First-principles data

tetragonal Pd₁₁Zr₉ [#87], at 16 GPa by EAM (force field) → atomic volume 18 A^3/atom
BeZnTe2 [P-4m2], +0.75% biaxial strain in the (001) plane by HSE06@PBE → calculated band gap E_g 2.5 eV
orthorhombic CPb₂Sn [#40], +1.5% biaxial strain in the (001) plane, other dimensions held by GAM → mean density of states in a window of roughly ±0.2 eV centred on E_F 0.330 states/eV per atom
MgZnO2 [C2/m], -3% biaxial strain in the (001) plane by PET-MAD-S 1.6 (machine-learned potential) → atomic volume 9 A^3/atom